Ga3Au2Pd (P-3m1, trigonal) was studied in DFT-r2SCAN, where its net spin moment equals 0.00 μB/atom.
Within DFT-HSE06, Al2GeSe (P-4m2, tetragonal) is found to have a net spin moment of 0.00 μB/atom.
Within r²SCAN+rVV10, CdMgGe2As4 (I-4, tetragonal) is found to have a net spin moment of 0.00 μB/atom.
Within DFT-r2SCAN, Hf3SnO (Cmcm) is found to have a net spin moment of 0.00 μB/atom.